Calculated properties

zinc-blende ZnS in F-43m, interstitial Al by r2SCAN with HSE06 band edges (remark: a lower state may be missing; the guest may have taken a host atom's site; the host's gap may be too narrow) => transition level above valence band (+1/-1) 3.19 eV, transition level below conduction band (+1/-1) 0.19 eV
aqueous Si-Ge scission with HF as the etching species (Si(GeH3)(OH)2-GeH3 cluster for SiGe), 2 additional explicit water molecules, 1 M etchant, associative mechanism by LC-ωPBE-D3(BJ)/SMD//B3LYP-D4 (remark: this method missed its lab check; the change with temperature is unreliable; ωB97M-V's barriers for Ge and SiGe are far above those from measured etch rates) => log10 of the Eyring rate per bond in s⁻¹ (80 °C, 1 mol/L of etchant) -1.5
surface reaction CH3N(CH3)CH(O)CHN(CH3)CH3_ads → CH3N(CH2)CHCH(O)N(CH3)CH3_ads + H_ads on single-crystal Co(0001) by harmonic transition-state theory on RPBE//rev-vdW-DF2 => log10 of the forward rate constant in s⁻¹ (200 °C) 4.2, log10 of the forward rate constant in s⁻¹ (300 °C) 5.7, log10 of the forward rate constant in s⁻¹ (400 °C) 6.8, log10 of the backward rate constant in s⁻¹ (300 °C, per site at unit coverages) 4.8
Pca2_1 Hf0.5Zr0.5O2(111) ferroelectric capacitor with Ir(111) electrodes under short-circuit boundary conditions, 6 cation planes thick, ordered alloy, fcc Ir strained to fit the film, abrupt single-domain model, polarization counted from cubic fluorite, with 1/2 O added and 1/2 H added for each outermost cation at its top interface, polarized toward the top interface, at the interface that the polarization points toward by r2SCAN+rVV10 (remark: not checked against measurements; the film reconstructed here) => areal density of contacts from the film's H to the electrode's Ir 2.2 per nm², shortest length of contacts from the film's H to the electrode's Ir 1.59 Å, mean length of contacts from the film's H to the electrode's Ir 1.59 Å, areal density of contacts from the film's O to the electrode's Ir 8.8 per nm², shortest length of contacts from the film's O to the electrode's Ir 1.95 Å, mean length of contacts from the film's O to the electrode's Ir 2.06 Å
gas-phase dissociative electron attachment e⁻ + MnCp(CO)2(PF3) → MnCp(CO)2⁻ + PF3 by B2GP-PLYP-D3(BJ)//ωB97X-D3(BJ) (remark: not checked against measurements; the double hybrid and the other functionals disagree; spin-contaminated) => thermochemical threshold energy at 0 K 2.37 eV
SiF2N(CH3)2* → N(CH3)2* + SiF2* on the Ni/Si-terminated NiSi(010) surface (b < a < c) by RPBE//rev-vdW-DF2 (remark: not checked against measurements) => reaction energy (each species adsorbed separately) 0.00 eV
aqueous-phase conversion of [Ce(H2O)8]³⁺ to [Ce(C4H5NO4)(H2O)6]⁺ by uptake of C4H5NO4²⁻ and loss of 2 H2O, ligand, in any protonation state: L-aspartate by r2SCAN-D4/SMD//B3LYP-D4 with 12 explicit outer waters (remark: the same calculation in ωB97M-V/SMD missed its lab check; the method's mean absolute error on like measurements is 2.9 log units; Ce's f orbital was held fixed, which can move it by several kJ/mol) => log10 of the binding constant at 25 °C 9.7
pre-reaction complex of the gas-phase protolysis AlH(CH3)2 + CH3SH → AlH(CH3S)(CH3) + CH4, singlet spin state by ωB97X-D3(BJ) => entropy at 298 K and 1 bar relative to the separated reactants -154.7 J/(mol K), total Hirshfeld charge on the first reactant's atoms -0.30 e
copper in Fm-3m, No. 225, ordered Ir-for-Cu substitution (1 per 16 Cu sites), neutral Cu15Ir cell, space group Im-3m by DFT (r2SCAN) (remark: good to about 1 Å³) => volume change per Ir atom (from the pure host) 3.5 Å³
reaction CoCp2* → Co(Cp)* + (Cp)* on Co/Si-terminated CoSi(100) precovered with 10.2 H per nm², A = 1.56 nm² by harmonic transition-state theory on RPBE//rev-vdW-DF2 (remark: a lower path may have been missed; DFT didn't follow the whole path; may be too fast, as any rise to the separated fragments isn't counted) => log10 of the reaction probability per collision from the gas (300 °C, if the layer doesn't block it) -18.3
amorphous Ga-Zn-O with Ga:Zn = 5:1, Zn atom (bonded to 4 O; 2.56 Å from the defect) at interstitial H (charge +1; as a hydroxyl; nearest metals Ga at 2.4 Å, Zn at 2.6 Å, Ga at 2.6 Å, Zn at 3.1 Å and Ga at 3.1 Å) by DFT (r2SCAN) (remark: not checked against measurements; a learned potential made the glass; includes a lasting rearrangement of the glass; without the cell's charged background, about 0.2 eV higher per unit of positive charge; with the core hole its sign may differ) => initial-state Zn 1s binding-energy shift (relative to its element's mean in the defect-free film) 0.16 eV, initial-state Zn 1s binding-energy shift (relative to the same atom without the defect) 0.17 eV
MoSi2 in I4/mmm, cleavage through a sheet of Sb on Si sites in the (001) plane, C11b structure, 2.44 Sb per nm² or 1 per 4 primitive cells of the plane, neutral cell, cut between atomic planes 1.33 Å apart, with Si outermost on both sides by PBEsol on rescaled r2SCAN geometries (remark: not checked against measurements) => change in the relaxed work of separation per Sb atom (its segregation energy from the crystal to the new surface, negative if it embrittles) -2.85 eV, relative change in the relaxed work of separation (from the pure crystal's) -21.2 %, relaxed work of separation (both faces together) 4.15 J/m²
monoclinic HfO2 in P21/c, C on O's site next to Zr on Hf's site, charge +3, spin 1/2, on the O site with 3 Hf at a mean 2.08 Å, about C1 symmetry, nucleus: Hf with 6 O at 2.03 to 2.28 Å and 1 C at 2.45 Å, 2.45 Å from the atom with the most spin by r2SCAN on HSE06 geometries (remark: the isotropic part lacks core polarization) => isotropic ¹⁷⁷Hf hyperfine coupling a 54.8 MHz, axial ¹⁷⁷Hf hyperfine coupling b (A∥ = a + 2b) 6.35 MHz
surface reaction SiH2Cl2_ad → SiH2Cl_ad + Cl_ad on Si-terminated TaSi2(10-12) in the presence of 7.9 coadsorbed Br per nm², A = 1.53 nm² by r2SCAN+rVV10//rev-vdW-DF2 (remark: not checked against measurements; the surface itself rearranges; an adsorbed state may be short-lived; it may split as it lands; the layer rearranges into a lower form than its reference; the layer rearranges into a higher form than its reference, and a lower one may exist; the layer has a lower arrangement that the search missed; may include a further rebuilding of the surface) => reaction energy (each species adsorbed separately) 0.83 eV
ZrB2 in P6/mmm, dissolved Sb, rich limits set by the pure elements or spontaneous vacancies, ignoring other compounds by optB86b-vdW on r2SCAN geometries (remark: the same calculation in r2SCAN missed its lab check; may not be converged with the cell's size; this route is in doubt) => equilibrium activation energy of diffusion by Zr vacancies, from its most stable site (Zr-rich) 11.23 eV, equilibrium activation energy of diffusion by Zr vacancies, from its most stable site (B-rich) 6.53 eV
substitutional F on the O site in amorphous In-Ga-O (In:Ga = 1:2), site: O, original coordination: 3 Ga (1.87, 1.88, 2.04 Å), Fermi level: CBM, reference states: ½F2 and ½O2 by DFT (r2SCAN) (remark: a learned potential made the glass; not checked against measurements; one site in one model; includes a lasting rearrangement of the glass) => formation energy (charge +1) -0.43 eV